indium-doped zinc blende GaN, 4.17 at.% on the cation sublattice (fully relaxed, single Ga46In2N48 SQS) was studied in DFT (LDA) (remark: not checked against measurements), where its a-axis length equals 4.477 angstrom.
Within HSE06 on r2SCAN geometries, a Ga atom (neighbours O at 1.86, 1.92, 1.96 and 1.98 Å; nearest metal Zn at 2.71 Å; 1.91 Å from the defect) with the most spin in its sphere at an O vacancy (charge +1; the missing O was bonded to 1 In, 1 Ga and 2 Zn; nearest metals Zn at 1.6 Å, Ga at 1.9 Å, Zn at 2.3 Å, In at 3.0 Å and Ga at 3.2 Å) in amorphous form of InGaZnO4 (remark: not checked against measurements; a learned potential made the glass; the structure isn't a minimum in HSE06; this method's Ga and In couplings were 30 to 70% too small in two measured radicals; the isotropic part lacks core polarization; this form is never the stable one in HSE06) is found to have an a_iso for ⁶⁹Ga of 1195 MHz, a gallium-69 principal hyperfine value of least magnitude of 1137 MHz, a principal value of A(⁶⁹Ga) with the second-largest magnitude of 1139 MHz and a largest-magnitude principal value of the ⁶⁹Ga hyperfine tensor of 1310 MHz.
Within HSE06//r2SCAN+rVV10, initially bare α-Al2O3(0001), after adsorbing 2.9 HCl per nm² (1.37 nm² cell) is found to have a vacuum level shift relative to the unmodified surface, referenced to the electrostatic potential deep in the slab of 2.09 eV.
Within r2SCAN+rVV10, the reaction SiMe3(NMe2) → SiMe3* + NMe2* (SiMe3(NMe2) = (dimethylamino)trimethylsilane) on clean TiN(100) surface (1.16 nm² surface unit cell) (remark: not checked against measurements) is found to have a ΔE_r for forming the adsorbed products from the non-interacting reactants of -0.57 eV.
Within RPBE//r2SCAN+rVV10, a neutral Sn atom on Si's site in H-covered Si(001)-2×1 (2.36 nm² cell) (remark: r2SCAN+rVV10 missed its lab check) is found to have a segregation energy from the ninth atomic layer to the top atomic layer (negative if favourable) of -0.21 eV, a segregation energy from the ninth atomic layer to the second atomic layer (negative if favourable) of -0.22 eV, a segregation energy from the ninth atomic layer to the third atomic layer (between the dimer rows) (negative if favourable) of -0.31 eV, a segregation energy from the ninth atomic layer to the third atomic layer (under a dimer row) (negative if favourable) of 0.05 eV, a segregation energy from the ninth atomic layer to the fourth atomic layer (between the dimer rows) (negative if favourable) of -0.23 eV and a segregation energy from the ninth atomic layer to the fourth atomic layer (under a dimer row) (negative if favourable) of 0.13 eV.
the 180° polarization domain wall on (21-30) in wurtzite-structure GaN (IDB*-type boundary kinked every 2½ cells, advancing by displacement of its kinks, biaxially strained by -2% in the plane normal to the polar axis) was studied in r2SCAN+rVV10, where its average length of the bonds formed by Ga within a ferroelectric domain equals 1.924 angstrom, its d_mean(Ga) at the domain wall equals 1.917 angstrom and its Ga mean bond length (moving domain wall, transition state) equals 1.913 angstrom.
the reaction HCOOH* → HCOO* + H* on Ru(0001) precovered with 1.3 PhEt per nm² (1.59 nm² cell, PhEt: ethylbenzene) was studied in RPBE//rev-vdW-DF2 (remark: not checked against measurements), where its Δ_rE for separately adsorbed species equals -0.96 eV.
Within RPBE//rev-vdW-DF2, RhO adsorbed on Rh(211) (remark: the same calculation in rev-vdW-DF2 missed its lab check) is found to have a formation energy w.r.t. Rh(s) + H2O(g) + H2(g) of 0.63 eV.
the aqueous conversion of [Ga(C2H7NO)(C2H8NO)(OH)(H2O)2]³⁺ (octahedral, singlet, ligand bound by 2 alcohol OH and 1 amine N, protonated at amine N and coordinated alcohol O ×2) to [Ga(C2H8NO)2(OH)2(H2O)2]³⁺ (octahedral, singlet, ligand bound by 2 alcohol OH, protonated at amine N ×2 and coordinated alcohol O ×2) (balanced by liquid water; ligand, in any protonation state: ethanolamine) was studied in LC-ωPBE-D3(BJ)/SMD//B3LYP-D4 with no outer waters (remark: not checked against measurements), where its standard free energy change ΔG° at 25 °C equals 28.6 kJ/mol.
Within DFT (r2SCAN), N_O in amorphous In-Ga oxide (In:Ga = 1:5) (charge +1, as N bonded to an O, with O bonded to Ga at 1.98 Å, In at 2.15 Å, Ga at 2.19 Å, and N bonded to Ga at 1.93 Å, Ga at 2.03 Å, Ga at 2.10 Å) (remark: a learned potential made the glass) is found to have an O–N bond distance of 1.562 angstrom, a highest harmonic frequency from a partial Hessian of the defect atoms only of 770 1/cm, a Bader effective charge of that O of -0.91 e and a Bader effective charge of that N of -0.97 e.
the gas-phase ion-pair dissociation e⁻ + HfHCl3 → HfHCl2⁺ + Cl⁻ + e⁻ was studied in ωB97M-V//ωB97X-D3(BJ) (remark: not checked against measurements), where its thermochemical reaction threshold ΔE(0 K) equals 9.39 eV.
missing O atom with N added, near the boundary of amorphous HfO2 on amorphous InGaZn4O7 (a-InGaZn4O7 side of interface 1, d = 2.7 Å) was studied in HISS (remark: one site in one model; the glass itself may hold the carrier; the same calculation in HSE06 missed its lab check), where its 0/-1 trap level above the valence band edge of amorphous InGaZn4O7 equals 2.60 eV.